DFT results

r2SCAN shifted to the HSE06 gap run on double perovskite InCa2SbO6 finished: refractive index at 589 nm (nearly perpendicular to the ab plane) = 1.94, refractive index at 589 nm (along b) = 1.95, refractive index at 589 nm (at 8° from a) = 1.96
r2SCAN shifted to the HSE06 gap run on KLiBeH4 in P21/m finished: refractive index at 589 nm (at 26° from c) = 1.69, refractive index at 589 nm (at 40° from a) = 1.70, refractive index at 589 nm (along b) = 1.72
r2SCAN+rVV10 shifted to the HSE06 gap run on Cs3ScSe3 in C2/m finished: refractive index at 589 nm (at 32° from c) = 1.98, refractive index at 589 nm (along b) = 2.06, refractive index at 589 nm (at 45° from a) = 2.09
r2SCAN+rVV10 shifted to the HSE06 gap run on SnNa2GeCl6 in No. 146 finished: refractive index at 589 nm (across c) = 1.89, refractive index at 589 nm (along c) = 1.87
r2SCAN+rVV10 shifted to the HSE06 gap run on RbPdUS3 in Cmcm finished: refractive index at 589 nm (along a) = 2.31, refractive index at 589 nm (along b) = 2.48, refractive index at 589 nm (along c) = 3.26
r2SCAN shifted to the HSE06 gap+SOC run on Ca2Cs3At2Cl5 in No. 139 finished: refractive index at 589 nm (across c) = 1.82, refractive index at 589 nm (along c) = 1.86
r2SCAN+rVV10 shifted to the HSE06 gap run on CsGeIBr2 in No. 123 finished: refractive index at 589 nm (across c) = 2.98, refractive index at 589 nm (along c) = 3.42
r2SCAN shifted to the HSE06 gap run on zircon-type TbAsO4 finished: refractive index at 589 nm (across c) = 1.78, refractive index at 589 nm (along c) = 1.87